Computed values

r²SCAN+rVV10 run on AlN(11−20) covered by Ir(001) finished: interfacial separation = 2.08 Å
r²SCAN+rVV10 run on polar orthorhombic hafnia-structured ZrO2(110) covered by Ga(010) finished: interfacial separation = 1.91 Å
r²SCAN+rVV10 run on Mg(0001) on CaF2(111) (fluorite structure) finished: interfacial separation = 2.34 Å
r²SCAN+rVV10 run on Pt(111) on TaN-ended Ta2N(−12−11) (ε-Fe2N structure) finished: interfacial separation = 2.17 Å
r²SCAN+rVV10 run on V(110) on BaO-ended BaZrO3(001) (cubic perovskite structure) finished: interfacial separation = 2.42 Å
r²SCAN+rVV10 run on CaO(110) covered by Co(0001) finished: interfacial separation = 2.35 Å
r²SCAN+rVV10 run on MgGa2O4(001) covered by CuAu(101) finished: interfacial separation = 2.94 Å
r²SCAN+rVV10 run on CoSi2(110) covered by Ti(0001) finished: interfacial separation = 2.01 Å
r²SCAN+rVV10 run on LaPO4(001) covered by In(101) finished: interfacial separation = 2.27 Å
r²SCAN+rVV10 run on Ir(111) on ZrO2(101) (tetragonal zirconia structure) finished: interfacial separation = 2.06 Å
r²SCAN+rVV10 run on baddeleyite-structured HfO2(−111) covered by Fe(110) finished: interfacial separation = 1.46 Å
r²SCAN+rVV10 run on tetragonal zirconia-structured ZrO2(101) covered by CuAu(101) finished: interfacial separation = 2.01 Å
r²SCAN+rVV10 run on TaN-ended Ta2N(−12−11) covered by V(110) finished: interfacial separation = 1.36 Å
r²SCAN+rVV10 run on β-gallia-structured Ga2O3(010) covered by CuZn(110) finished: interfacial separation = 2.11 Å
r²SCAN+rVV10 run on LiF(001) covered by Sc(0001) finished: interfacial separation = 2.52 Å
r²SCAN+rVV10 run on Sn-ended Zr2SnC(0001) covered by Ni(001) finished: interfacial separation = 2.03 Å